Within transition-state theory on optB88-vdW//r²SCAN+rVV10, the reaction Hf(NMe2)4 → C8H23HfN4* + H* (by C-H scission; Hf(NMe2)4 = tetrakis(dimethylamido)hafnium) at a full inhibitor layer of hexamethyldisilazane (bound by SiMe3(NHSiMe3) → Si2C6H18N* + ½ H2; 1.9 per nm²), less one molecule per cell, on bare (0001) face of ruthenium (surface cell area 1.57 nm², p = 10 Pa) (remark: not checked against measurements; other bonds change too; with estimated vibrations) is found to have a log kb (base 10, backward reaction, s⁻¹) at 250 °C of 5.0 and a log10 of the probability of reaction per gas-surface collision at 250 °C of 0.0.
The reaction MoOF4 → MoOF3* + F* at a full inhibitor layer of acetylacetone (enol) (bound by Hacac → C5H7O2* + ½ H2; 2.7 per nm²) on bare (110) face of tungsten (surface cell area 1.48 nm², p = 10 Pa) was studied in transition-state theory on optB88-vdW//r²SCAN+rVV10 (remark: not checked against measurements; other bonds change too; with estimated vibrations), where its log kb (base 10, backward reaction, s⁻¹) at 400 °C equals 4.7.